Crystal & Case & Theory & Remark & Result \\
\hline
amorphous ternary oxide containing indium and zinc in a mole ratio of 5 to 1 & O atom (of a hydroxyl; neighbours Zn at 2.01 Å (which has 4 O), In at 2.17 Å (5 O); H at 0.968 Å; 0.97 Å from the defect) at interstitial H (charge +1; as a hydroxyl; nearest metals Zn at 2.4 Å, In at 2.7 Å, In at 2.8 Å, In at 3.0 Å and In at 3.5 Å), smeared by 1 eV, energy axis anchored to the peak position measured for ZnO & r²SCAN with half a core hole & such values missed their lab check; a learned potential made the glass & X-ray absorption onset E_onset at the O K edge (0.25 Mb criterion) 533.10 eV; centroid energy of the O K-edge absorption spectrum between 528 and 548 eV 539.82 eV; O K-edge XANES peak energy (peak 1 of 2) 537.6 eV; energy of the 2nd of 2 maxima in the oxygen K-edge X-ray absorption spectrum 542.0 eV \\
2×1-reconstructed Ge(100) slab with both atoms of every dimer singly H-terminated & C atom (in C4H12NSi; bonded to 2 H, N and C; one of 2 alike) of the adsorbed product of the step Ge-H* + SiH2(NEt2)2 → Ge-SiH2(NEt2)* + HNEt2, adsorbed at an areal density of 0.78/nm² & PBEsol ΔSCF on r²SCAN+rVV10 geometries & its lab check passed, but had no case like this; the product may have lower forms & C 1s BE (vs. E_vac of the adsorbate-free surface, one-point calibration to experiment) 290.52 eV \\